Calculated properties

According to BEEF-vdW, Ga4STe5 in C2/m (remark: doubtful: it includes the strain energy of another functional's geometry) has a formation energy per atom of -0.13 eV/atom.